First-principles data

[DFT-PBE] GaAlO3 in R3c, Mg substituting for Ga, 1 in 8: cell parameter a = 4.941 Å, lattice constant c = 13.37 Å, ⟨d⟩ from the doped site to its 6 NNs = 2.083 Å, relative variation of the volume per atom = 0.355 %
[DFT-PBE] orthorhombic intermetallic CoNiCu2 in Pmm2, #25: net magnetic moment μ = 0.49 μB/atom
[EAM (force field)] (11-20)-oriented rhombohedral intermetallic AuAg3 surface in R-3m, #166, 4.3 Å film: E_surf = 1.12 J/m2
[PBE+D3(BJ)] tetragonal GaAl4AsP4 in I-4, #82 (remark: doubtful: it includes the strain energy of another functional's geometry): enthalpy of mixing ΔH_mix from the I-4 end members GaAl4As5 and GaAl4P5 = 4.924 meV per atom
[PET-OMat-S (machine-learned potential)] monoclinic TiSnSSe3 in Cm, #8, nanosheet, 1 layer (remark: doubtful: it includes the strain energy of another functional's geometry): E_form = -0.70 eV per atom
[MACE-MPA-0 (machine-learned potential)] tetragonal Pb4SnSe5 (lead tin selenide) in I4/mmm, #139: VRH shear modulus G = 21.33 GPa, VRH Young's modulus = 55.11 GPa, elastic tensor component C11 = 71.37 GPa, elastic tensor component C12 = 44.26 GPa, elastic tensor component C13 = 16.44 GPa, elastic tensor component C33 = 99.87 GPa
[DFT-r2SCAN] V5B2Si in I4/mcm: N(E) within ~0.4 eV of EF = 0.400 states/eV per atom
[DFT-HSE06] trigonal YScAlN3 (yttrium scandium aluminum nitride) in P3m1, #156, (11-20) surface plane, 8.0 Å film: calculated band gap = 1.71 eV
[DFT-PBE] (010)-oriented orthorhombic GeSi7 surface in Cmm2, #35, 9.5 Å film, hydrogen-capped: surface energy γ relative to the bulk crystal and gas-phase H2 = 0.423 J/m2
[RPBE] cubic BaZrO3, rubidium substitutional on barium (Rb_Ba), 1 in 8 (remark: doubtful: it includes the strain energy of another functional's geometry): substitutional energy = 4.25 eV
[DFT-PBE] Ti2SiGe in C2/m, (010) surface, 7.3 Å film: N(E) within ~0.2 eV of EF = 0.747 states/eV per atom
[rSCAN] sulvanite-type Cu3TaS4 (remark: doubtful: it includes the strain energy of another functional's geometry): E_form = -0.74 eV per atom
[vdW-DF-cx] monoclinic Ti2Sn3S10 (titanium tin sulfide) in C2/m, #12 (remark: doubtful: it includes the strain energy of another functional's geometry): E_form = -0.91 eV per atom
[optB88-vdW] Ta2AsP in Pc: volume per atom = 16.9 Å3/atom
[rev-vdW-DF2] PbSe, (110) film, about 13 Å thick, with Cd for the outermost Pb: conduction band minimum below the vacuum level = 5.10 eV
[PBE+D3(BJ)] monoclinic MgZnCl4 (magnesium zinc chloride) in C2/m, #12, nanosheet, 2 layers: cleaving energy = 0.21 J/m2
[DFT (LDA)] tetragonal BaFe2S4 (barium iron sulfide) in I4/m, #87, (100) surface plane, 10.9 Å film (remark: doubtful): E_surf = 0.44 J/m2
[PET-OMat-S (machine-learned potential)] rock-salt CsBr: VRH shear modulus G = 5.17 GPa, VRH Young's modulus = 13.36 GPa, elastic tensor component C11 = 23.53 GPa, elastic tensor component C12 = 4.34 GPa, elastic tensor component C44 = 3.33 GPa, ν_VRH = 0.292 [measured: CsBr (CsCl structure, Pm-3m): shear modulus 8.84 GPa (293 K, Hill average of single-crystal constants, ultrasonic pulse), Young's modulus 22.39 GPa (polycrystal, 298 K, Voigt-Reuss-Hill average of single-crystal constants, from single-crystal elastic constants); CsBr (phase not stated): Poisson's ratio 0.256 (polycrystal, 80 K, Hill average computed from single-crystal elastic constants)]
[DFT-PBE] TiOHCl in Pmm2, S substituting for Cl, 25% S: N(E) within ~0.4 eV of EF = 0.364 states/eV per atom, spin polarisation in the vicinity of the Fermi level = 27.22 %, total spin moment ms of the cell = 5.232 Bohr magnetons, maximum local spin moment = 1.179 Bohr magnetons
[PBE+D3(BJ)] rhombohedral InGaSe2 (indium gallium selenide) in R3m, #160, nanosheet, 2 layers: mean nearest-neighbour distance = 2.573 Å, distance between the outermost atomic planes = 13.30 Å, avg. interlayer spacing = 8.173 Å
[DFT-PBEsol] CoAl5 in P2/m: N(E) within ~0.4 eV of EF = 0.412 states/eV per atom
[DFT (LDA)] delta-Al3Ni2 in P-3m1: N(E) within ~0.4 eV of EF = 0.291 states/eV per atom
[DFT-PBEsol] monoclinic GeSi5N8 in Pm, #6: volume per atom = 10.8 Å3/atom
[DFT-PBE] tetragonal Co2CdSi (cobalt cadmium silicide) in P4/mmm, #123, (110) surface plane, 7.9 Å film: E_surf = 1.54 J/m2